Simulation summary

SrBiMnFeO5 [P4/nmm, #129] | r²SCAN | net magnetic moment 0.00 μB per atom